Simulation summary

With r²SCAN, we obtain for TiO₂ (titania) in I4₁/amd (anatase structure, in shear on (001) along [010], other stresses relaxed) (remark: not checked against measurements; approximate; only a few wavevectors were tested) a true stress at the first instability (an elastic one) of 6.04 GPa and an engineering shear strain at the first instability of 19.6 %. With r²SCAN, we obtain for Ru (ruthenium metal) in Fm-3m (under a constant hydrostatic pressure of 8 GPa, in shear on (111) along [11-2], other stresses relaxed, stress and strain counted from the hydrostatic state) (remark: not checked against measurements; approximate; only a few wavevectors were tested) a true stress at the first instability (by a soft phonon) of 16.0 GPa and an engineering shear strain at the first instability of 10.1 %. With r²SCAN, we obtain for ZrN (zirconium mononitride) in Fm-3m (under a constant hydrostatic tension of 2 GPa, in shear on (110) along [1-10], other stresses relaxed, stress and strain counted from the hydrostatic state) (remark: not checked against measurements; approximate; only a few wavevectors were tested) a true stress at the first instability (by a soft phonon) of 21.6 GPa and an engineering shear strain at the first instability of 12.0 %.